First-principles data

[DD-RSH-CAM] rhombohedral Bi2Se3 (space group R-3m), Cl on Se's site, on the 6c site with 3 Bi neighbours at a mean 2.85 Å: nearest-neighbour distance d_NN of Cl (neighbour: Bi), charge +1 = 2.92 angstrom, off-center distance of the Cl dopant, charge state +1 = 0.16 angstrom